Calculated properties

## wurtzite GaN alloyed with Be and Sn at 25% and 25% of the cation sites, respectively, zero external stress, random alloy modelled by one Ga₂₄Be₁₂Sn₁₂N₄₈ SQS, no domain walls
LDA results
remark: not checked against measurements
elastic constant C11: 308 GPa
elastic constant C12: 111 GPa
elastic constant C13: 103 GPa
elastic constant C33: 342 GPa
elastic constant C44: 87 GPa

## wurtzite AlN alloyed with Ga and Y at 8.33% and 8.33% of the cation sites, respectively, zero external stress, random alloy modelled by one Al₄₀Ga₄Y₄N₄₈ SQS, no domain walls
r2SCAN results
remark: not checked against measurements
elastic constant C11: 351 GPa
elastic constant C12: 137 GPa
elastic constant C13: 111 GPa
elastic constant C33: 334 GPa
elastic constant C44: 103 GPa